triclinic Mg2B2O5 | r²SCAN | VB1–VB2 splitting at the VBM: 0.47 eV | minimum energy separation to the next conduction band for states near the CBM: 1.26 eV | closest approach in energy of the top valence band to the next lower band around the VBM: 0.16 eV | absolute CBM offset between spin channels: 0.00 eV | magnitude of the exchange splitting of the valence band edge: 0.00 eV
silver iridium niobium sulfide (Ag2IrNbS4) [R3m, no. 160] | r2SCAN+rVV10 | VB1–VB2 splitting at the VBM: 1.03 eV | minimum energy separation to the next conduction band for states near the CBM: 1.07 eV | closest approach in energy of the top valence band to the next lower band around the VBM: 0.87 eV | max(⟨me*⟩, ⟨mh*⟩): 0.62 m0 | electron–hole directional contrast: 17.8
lithium copper bromide (LiCu5Br6) [P3m1, no. 156] | r²SCAN | VB1–VB2 splitting at the VBM: 0.00 eV | minimum energy separation to the next conduction band for states near the CBM: 0.54 eV | closest approach in energy of the top valence band to the next lower band around the VBM: 0.00 eV | electron effective mass averaged in the layer plane from r2SCAN: 0.34 m0
BaLaFeO4 [I4mm] | r²SCAN | VB1–VB2 splitting at the VBM: 0.96 eV | minimum energy separation to the next conduction band for states near the CBM: 0.00 eV | closest approach in energy of the top valence band to the next lower band around the VBM: 0.56 eV
FeBaO2F [P4/mmm, no. 123] | r²SCAN | VB1–VB2 splitting at the VBM: 1.37 eV | minimum energy separation to the next conduction band for states near the CBM: 0.00 eV | closest approach in energy of the top valence band to the next lower band around the VBM: 1.12 eV
barium tin sulfide (Ba4SnS5) [I4/mmm, no. 139] | a calculation of effective masses (r2SCAN on HSE06's structure, without spin-orbit coupling) | VB1–VB2 splitting at the VBM: 1.35 eV | minimum energy separation to the next conduction band for states near the CBM: 0.89 eV | closest approach in energy of the top valence band to the next lower band around the VBM: 1.23 eV | average effective mass of the heavier carrier (r2SCAN): 0.30 m0
Mn2ZnAs2 [Cm] | r²SCAN | VB1–VB2 splitting at the VBM: 1.22 eV | minimum energy separation to the next conduction band for states near the CBM: 0.22 eV | closest approach in energy of the top valence band to the next lower band around the VBM: 0.51 eV
GaBaSbO [Pmn21, no. 31] | r²SCAN | VB1–VB2 splitting at the VBM: 0.53 eV | minimum energy separation to the next conduction band for states near the CBM: 0.00 eV | closest approach in energy of the top valence band to the next lower band around the VBM: 0.39 eV | absolute CBM offset between spin channels: 0.00 eV | magnitude of the exchange splitting of the valence band edge: 0.00 eV | max(⟨me*⟩, ⟨mh*⟩): 0.30 m0
KMn2PSe [I4mm] | r2SCAN+rVV10 | VB1–VB2 splitting at the VBM: 0.79 eV | minimum energy separation to the next conduction band for states near the CBM: 0.11 eV | closest approach in energy of the top valence band to the next lower band around the VBM: 0.35 eV
magnesium zinc oxide (MgZnO2) [I41/amd, no. 141] | r²SCAN | VB1–VB2 splitting at the VBM: 0.02 eV
MgIn2Si2O8 [P21/c] | r²SCAN | VB1–VB2 splitting at the VBM: 0.06 eV | minimum energy separation to the next conduction band for states near the CBM: 1.60 eV | closest approach in energy of the top valence band to the next lower band around the VBM: 0.00 eV | absolute CBM offset between spin channels: 0.00 eV | magnitude of the exchange splitting of the valence band edge: 0.00 eV
KCrSnS4 [P2/m] | r²SCAN | VB1–VB2 splitting at the VBM: 0.18 eV | minimum energy separation to the next conduction band for states near the CBM: 1.04 eV | closest approach in energy of the top valence band to the next lower band around the VBM: 0.05 eV
TlSn2I5 [I4/mcm] | r2SCAN+rVV10 | VB1–VB2 splitting at the VBM: 0.19 eV | minimum energy separation to the next conduction band for states near the CBM: 0.65 eV | closest approach in energy of the top valence band to the next lower band around the VBM: 0.00 eV | max(⟨me*⟩, ⟨mh*⟩): 1.14 m0 | electron–hole directional contrast: 9.0
CaSn2O5 [Cmcm] | r²SCAN | VB1–VB2 splitting at the VBM: 0.28 eV | minimum energy separation to the next conduction band for states near the CBM: 1.86 eV | closest approach in energy of the top valence band to the next lower band around the VBM: 0.11 eV